First-principles data

GaNaSi [P4/nmm] | DFT (LDA) | computed band gap 0.00 eV